First-principles data

WC run on Zr4AlN2 (Cmcm), P substituting for N, 12.5% P finished: density of states within about 0.4 eV of the Fermi energy = 0.436 states/eV per atom